Computed values

- tetragonal (P42/nmc) Hf0.5Zr0.5O2 with Al on 3.12% of the cation sites and P on 3.12% of the cation sites, stress-free, one quasi-random Hf15Zr15AlPO64 cell: r2SCAN+rVV10 (remark: this method missed its lab check; the tetragonal cell is distorted, and is tetragonal only on average) energy relative to the polar Pca21 phase -30.1 meV per formula unit
- amorphous In-Ga-Zn oxide (In:Ga:Zn = 1:1:4), Zn atom (bonded to 4 O; 3.69 Å from the defect) at interstitial H (charge -1; as a hydroxyl; nearest metals Zn at 2.3 Å, Zn at 2.5 Å, Zn at 2.5 Å, Zn at 2.6 Å and Zn at 2.9 Å): DFT (r2SCAN) (remark: such values missed their lab check; a learned potential made the glass; metals trap two of the electrons, and in HSE06 such forms are almost never as stable as charge +1; includes a lasting rearrangement of the glass) quadrupole coupling C_Q of ⁶⁷Zn 7.9 MHz, field-gradient asymmetry η 0.71
- zircon-type hafnium(IV) silicate, complex formed by lanthanum replacing hafnium and phosphorus replacing silicon, in its lowest form at each charge: hybrid DFT (HSE06) (remark: the supercell may bias an open shell's anisotropy; not checked against measurements) transition level above the valence band top at a hydrostatic volume change of -1.5% (+1/0) 0.114 eV, transition level above the valence band top at a hydrostatic volume change of +1.5% (+1/0) 0.068 eV, transition level above the valence band top at -2% biaxial strain in the (001) plane (+1/0) 0.210 eV, transition level above the valence band top at +2% biaxial strain in the (001) plane (+1/0) 0.008 eV, transition level above the valence band top at -1% strain under uniaxial stress along [100] in the most favourable orientation (+1/0) 0.137 eV, transition level above the valence band top at +1% strain under uniaxial stress along [100] in the most favourable orientation (+1/0) 0.083 eV
- Hf at the coincidence interface of Mo(001) with TiN(001), one solute atom per 0.79 nm², matched at 8:9 surface cells, rotated by 45°, TiN strained by -0.7% and -0.7%: DFT (r2SCAN) (remark: not checked against measurements; an idealized interface, with no sites tried inside the TiN) segregation energy from a substitutional site in bulk Mo (negative if bound) (most stable site) -1.22 eV
- reaction Al(EtCp)(CH3)* → Al(EtCp)* + CH3* on Al/Ru-terminated RuAl(110): rev-vdW-DF2 (remark: this method missed its lab check; an adsorbate's ring lies on the surface, and has nearly left its metal) activation barrier from the adsorbed reactant 0.54 eV
- SiHCH$_3$ adsorbed on the Si-terminated HfSi(210) surface (b < c < a): optB88-vdW//rev-vdW-DF2 (remark: the same calculation in rev-vdW-DF2 missed its lab check) formation energy (against CH4(g), SiH4(g) and H2(g)) -0.46 eV
- dissociation of adsorbed AlI$_3$ into adsorbed AlI$_2$ and I on Al/Sc-terminated Al$_3$Sc(111) with 8.6 preadsorbed Cl atoms per nm², 1.16 nm² cell: RPBE//rev-vdW-DF2 (remark: the saddle has no imaginary mode on a rigid slab; the reactant is unbound in this method, so this means little) activation barrier from the adsorbed reactant 1.45 eV
- zircon-type ZrSiO$_4$, complex formed by lanthanum replacing zirconium and a missing oxygen atom, charge 0, spin 1/2, about Cs symmetry, nucleus: Zr with 8 O at 2.10 to 2.28 Å, 3.64 Å from the atom with the most spin: r2SCAN on HSE06 geometries (remark: this charge is never the stable one; the isotropic part is numerically unsure by about 3 MHz; the isotropic part lacks core polarization; in a test radical the isotropic part was over 25% off the all-electron value) isotropic ⁹¹Zr hyperfine coupling a -15.1 MHz